Computed values

formula & system & method & remark & G(reactant complex) − G(separated reactants) at 25 °C [kJ mol⁻¹] & relative Gibbs free energy of TS1 (Si-F bond forming and 3 H transfers, 25 °C, separated reactants set to zero) [kJ mol⁻¹] & free energy of the adduct intermediate relative to the isolated reactants at 25 °C [kJ mol⁻¹] & free energy of the second transition state (Si–Si bond breaking, 3 hydrogen transfers) with respect to the isolated reactants at 25 °C [kJ mol⁻¹] & G$_{rel}$ of the product complex (25 °C, reference: infinitely separated reactants) [kJ mol⁻¹] \\
\hline
H$_3$O⁺-assisted cleavage of the Si-Si bond in the silicon model cluster SiH$_2$(OH)-SiH$_3$ by HF in water & associative reaction path, 1 M etchant as a preformed complex, 3 added explicit waters & ωB97M-V/SMD//B3LYP-D4 & this method missed its lab check & 26.2 & 46.3 & 9.6 & 105.4 & -107.3 \\